bixbyite In₂O₃, Al–Zn defect pair (AlIn–ZnIn), charge 0, spin 1/2, on the In site with 6 O at a mean 2.18 Å and the In site with 6 O at a mean 2.19 Å, about C1 symmetry, nucleus: In with 6 O at 2.11 to 2.28 Å, 4.69 Å from the atom with the most spin by HSE06 (remark: a lower, rearranged state exists) -> indium-115 quadrupole coupling constant eQV_zz/h -162 MHz, asymmetry parameter η 0.61, Voronoi atomic spin population ρ 0.001 electrons, s contribution to the site's PAW-sphere spin magnetisation -0.001 electrons, atomic p spin population ρ_p (PAW sphere) 0.001 electrons, d-orbital spin population in the atom's PAW sphere 0.002 electrons